DFT results

DFT (r2SCAN) gives orthorhombic cobalt chromium arsenide CoCrAs<sub>2</sub> (#31) a lattice constant a of 3.674 Å, a lattice constant b of 5.267 Å, a c-axis length of 6.251 Å, a calculated density of 7.160 g/cm3, a mean nearest-neighbour distance of 2.439 Å and a minimum interatomic distance of 2.436 Å.
DFT (r2SCAN) gives In substituting for Nb in beta-Nb2C (P-31m) (1 in 18) a lattice constant a of 5.448 Å, a c-axis length of 4.965 Å, a mean distance between the dopant and its 3 nearest neighbours of 2.378 Å and a change in cell volume per atom of 0.869 %.
r²SCAN+D3(BJ) gives Sn substituting for Te in hexagonal GaTe (P63/mmc) (1 in 16) a lattice constant a of 4.106 Å, a c-axis length of 16.64 Å, a mean distance between the dopant and its 3 nearest neighbours of 2.546 Å and a change in cell volume per atom of -0.342 %.
r²SCAN+rVV10 predicts that orthorhombic Ga<sub>2</sub>Te<sub>5</sub> (digallium pentatelluride) (#36) has a lattice constant a of 4.172 Å, a lattice constant b of 16.07 Å, a c-axis length of 13.53 Å, a calculated density of 5.689 g/cm3, a mean nearest-neighbour distance of 2.669 Å and an average distance from Ga to its 4 nearest neighbors of 2.659 Å. Experimentally, Ga2Te5 (tetragonal, I4/m) has a density of 5.85 g/cm³ (single crystal, directly measured density).
DFT (r2SCAN) predicts that tetragonal tungsten silicide W<sub>2</sub>Si (#140) has a lattice constant a of 5.945 Å and a c-axis length of 4.893 Å.
DFT-PBEsol predicts that C substituting for As (site 1 of 2) in CaAsSe3 (P1) (1 in 6) has a lattice constant a of 5.657 Å, a lattice constant b of 5.780 Å, a c-axis length of 8.307 Å, a mean distance between the dopant and its 3 nearest neighbours of 1.889 Å and a change in cell volume per atom of -0.985 %.
DFT (r2SCAN) gives In<sub>Al</sub> (next to 4 Ag and 8 Al) in tetragonal Ni-Ag-Al compound NiAgAl<sub>3</sub> (#107) (1 out of 15) a lattice constant a of 2.809 Å, a c-axis length of 18.87 Å, a mean distance between the dopant and its 12 nearest neighbours of 2.961 Å and a change in cell volume per atom of 2.533 %.
DFT (r2SCAN) predicts that Sn<sub>Nb</sub> (site 2 of 2) in hexagonal tantalum niobium vanadium nitride Ta<sub>2</sub>Nb<sub>3</sub>VN<sub>6</sub> (#187) (1 out of 12) has a lattice constant a of 2.942 Å, a c-axis length of 16.67 Å, a mean distance between the dopant and its 6 nearest neighbours of 2.334 Å and a change in cell volume per atom of 1.007 %.
DFT (r2SCAN) predicts that S<sub>P</sub> in cubic PdP<sub>3</sub> (palladium triphosphide) (#204) (1 out of 24) has a lattice constant a of 8.197 Å, a mean distance between the dopant and its 4 nearest neighbours of 2.393 Å and a change in cell volume per atom of 0.643 %.
rVV10 gives trigonal ordered HfSe<sub>1.4</sub>Te<sub>0.6</sub> (#156) a lattice constant a of 3.846 Å and a c-axis length of 32.02 Å.
DFT-PBEsol predicts that monoclinic GeS<sub>2</sub> (germanium disulfide) (#7) has a lattice constant a of 6.796 Å, a lattice constant b of 22.56 Å, a c-axis length of 6.796 Å and a lattice angle β of the conventional cell of 107.4 °.
HSE06+D3 predicts that rhombohedral As<sub>2</sub>SSe<sub>2</sub> (#166) has a lattice constant a of 3.689 Å, a c-axis length of 27.84 Å, a calculated density of 5.161 g/cm3, a mean nearest-neighbour distance of 2.601 Å and a mean layer spacing of 9.278 Å.
DFT (r2SCAN) gives Co substituting for Rh in Ir2Rh (Immm) (1 in 9) a lattice constant a of 2.706 Å, a lattice constant b of 3.821 Å, a c-axis length of 8.090 Å, a mean distance between the dopant and its 12 nearest neighbours of 2.682 Å and a change in cell volume per atom of -0.546 %.
DFT (r2SCAN) predicts that LaSi2TaO8 (I-4) has a lattice constant a of 4.794 Å and a c-axis length of 11.10 Å.
hybrid DFT (HSE06) gives tetragonal CaSiN<sub>2</sub> (calcium silicon nitride) (#122) a lattice constant a of 5.219 Å and a c-axis length of 7.034 Å.
DFT (r2SCAN) predicts that tetragonal Mn-Pd-Ni compound MnPd<sub>6</sub>Ni (#123) has a lattice constant a of 3.863 Å and a c-axis length of 7.743 Å.
DFT (r2SCAN) predicts that Pb substituting for Nb (12-fold site) in Nb3B2 (P4/mbm) (16.7% Pb) has a lattice constant a of 6.242 Å, a c-axis length of 3.405 Å, a mean distance between the dopant and its 12 nearest neighbours of 2.836 Å and a change in cell volume per atom of 4.524 %.
hybrid DFT (HSE06) gives In<sub>Al</sub> in orthorhombic manganese aluminum silicide MnAlSi (#62) (1 out of 8) a lattice constant a of 6.032 Å, a lattice constant b of 3.028 Å, a c-axis length of 7.918 Å, a mean distance between the dopant and its 14 nearest neighbours of 2.734 Å and a change in cell volume per atom of 2.860 %.
DFT (r2SCAN) predicts that hexagonal Y-Rh-In compound Y<sub>6</sub>RhIn<sub>2</sub> (#189) has a lattice constant a of 8.645 Å and a c-axis length of 3.891 Å.
DFT (r2SCAN) gives monoclinic ruthenium oxide Ru<sub>2</sub>O<sub>5</sub> (#12) a lattice constant a of 9.424 Å, a lattice constant b of 3.852 Å, a c-axis length of 5.990 Å, a calculated density of 5.322 g/cm3, a mean nearest-neighbour distance of 1.880 Å and a lattice angle β of the conventional cell of 125.9 °.
DFT (r2SCAN) predicts that orthorhombic Ba-Mg-Ga compound BaMg<sub>2</sub>Ga<sub>6</sub> (#71) has a lattice constant a of 4.334 Å, a lattice constant b of 7.638 Å and a c-axis length of 11.97 Å.
DFT (r2SCAN) gives Rh<sub>Co</sub> in orthorhombic Hf-Co compound Hf<sub>3</sub>Co (#63) (doped with 16.7% rhodium) a lattice constant a of 3.233 Å, a lattice constant b of 10.86 Å, a c-axis length of 8.799 Å, a mean distance between the dopant and its 6 nearest neighbours of 2.654 Å and a change in cell volume per atom of 0.976 %.
DFT (r2SCAN) gives monoclinic InGa<sub>3</sub>P<sub>3</sub>Sb (#6) a lattice constant a of 7.029 Å, a lattice constant b of 4.059 Å, a c-axis length of 7.046 Å, a calculated density of 4.725 g/cm3, a mean nearest-neighbour distance of 2.424 Å and a lattice angle β of the conventional cell of 109.6 °.
DFT (r2SCAN) predicts that orthorhombic Ag<sub>2</sub>SbS<sub>3</sub> (#44) has a lattice constant a of 4.645 Å, a lattice constant b of 11.95 Å, a c-axis length of 5.218 Å, a calculated density of 4.972 g/cm3, a mean nearest-neighbour distance of 2.470 Å and a minimum interatomic distance of 2.397 Å.